formula  space group  case  method  calculated bandgap [eV]  measured
LaPtGe2  Cmcm  -  mBEEF  0.00  -
orthorhombic silver antimony disulfide  Pnma  -  HSE  1.95  AgSbS2 (phase not stated): band gap = 1.73 eV
(100) tetragonal HfTiTa2Ge2 surface  I4mm  5.7 Å thick film  HSE  0.00  -
α-cristobalite SiO2  P41212  (001) surface, 7.0 Å film  HSE  5.39  bulk SiO2 (amorphous, fused silica): band gap = 9.0 eV (298 K)
(100) monoclinic PtPdZn4 surface  C2/m  4.1 Å thick film  HISS  0.00  -
(101) tetragonal Mn2FeB2 surface  P4/mbm  7.7 Å thick film  HISS  0.00  -
Al2CS  I-42d  (110) surface, 7.1 Å film  HSE  2.34  -
orthorhombic CrPtNi6  Fmmm  -  HSE  0.00  -
Sc3Pt2Ga3  -  (10-10) film, ~12 Å thick, indexed on the ordered crystal's axes  HSE  0.00  -
Mn3Ni  P63/mmc  (10-10) surface, 4.3 Å film  LDA  0.00  -
K2PdS2  Cmc21  (010) surface, 5.7 Å film  HISS+SOC  2.58  -
monoclinic InGa3Al4N2P6  Cm  -  HSE  0.00  -